We ran DFT-PBEsol on RhAsS in P213 and found that its VRH shear modulus G is 100.1 GPa, its Young's modulus (Voigt–Reuss–Hill average) is 250.2 GPa, its C11 is 348.1 GPa, its C12 is 75.66 GPa and its C44 is 81.35 GPa.

We ran DFT-PBEsol on Al3Au4 in I4/mmm and found that its E_f is -0.40 eV per atom.

We ran DFT-r2SCAN on MgAl in Cmmm (on the lattice of MgZn) and found that its average nearest-neighbor distance ⟨dNN⟩ is 2.776 angstrom and its mean distance between the aluminum site and the 11 closest atoms is 2.882 angstrom.

When TlMoOCl4 in C2 (+1.5% biaxial strain in (100), no Poisson relaxation) is calculated with r²SCAN+rVV10 (remark: without LO-TO splitting), the ω_max(Γ) is 902 cm⁻¹.

When RbCdIrBr5Cl in P1 is calculated with DFT-r2SCAN, the ω_max(Γ) of the simulation cell is 293.2 cm⁻¹ and the formation energy referenced to the P312 phases of RbCdIrCl6 and RbCdIrBr6 is -0.487 meV/atom.

We ran DFT-PBEsol on ZnCdSi2Sb4 in I-4 and found that its E_f is 0.08 eV per atom.

We ran DFT-r2SCAN on MoZnO4 in P21/c (biaxial ε∥ = -0.5%, (001) plane) and found that its strain energy per atom is 0.050 meV/atom and its average in-plane stress (σxx + σyy)/2 (tensile > 0) is -0.060 GPa.

We ran DFT-r2SCAN on InBi2Te2Se2Cl in Cm (remark: doubtful: it relaxed to a cell whose proportions differ from the given one's by over 8%) and found that its CBM effective mass is 0.26 m_e.

When AlNiRhTi in F-43m is calculated with DFT-r2SCAN, the lattice parameter a is 5.981 angstrom, the crystallographic density Dx is 7.339 g/cm³ and the average nearest-neighbor distance ⟨dNN⟩ is 2.590 angstrom.

When Fe8Co2GaSn in I4/mmm is calculated with PBEsol+DMFT, the max. long-lived d moment (PM state) is 2.363 μ_B and the largest instantaneous d-electron local moment is 2.658 μ_B.

We ran DFT-PBEsol on Cu2NiLa in R-3m and found that its θD^el is 215.0 K.

We ran DFT-HSE06 on Ta4ZnGeC2 in P-6m2 (on the lattice of V4ZnGeC2) and found that its near-Fermi-level density of states (DOS, window half-width ≈ 0.2 eV) is 0.362 states/eV per atom.

When Sn3NO4F3 in R3 is calculated with DFT-PBEsol, the VRH shear modulus G is 4.30 GPa, the Young's modulus (Voigt–Reuss–Hill average) is 11.60 GPa, the C11 is 21.61 GPa, the C12 is 12.02 GPa and the C13 is 3.31 GPa.

We ran r²SCAN+D3(BJ)-ATM on ordered Cd0.25Hg0.75Te in R3m (at a pressure of 1 GPa) and found that its V/N is 34.2 Å³ per atom.

When AlCr6Si in P4/mmm is calculated with DFT-PBEsol (remark: doubtful), the lowest zone-center optical phonon frequency (negative if imaginary) is 175.9 cm⁻¹.

When CaRb2Cl2I2 in I4/mmm is calculated with DD-r²SCANH+SOC, the computed bandgap is 6.52 eV.